the filling of voids (r2SCAN) run on Mg2ZnO3 (P-3m1), element: H finished: incorporated H content x (atoms/f.u.) = 2